Simulation summary

rhodium bismuth selenide (RhBiSe) in P213, no. 198 / PBEsol (remark: doubtful: the gap is so narrow that the bands may be inverted) / hole eff. mass (directional harmonic avg.) 0.313 m_0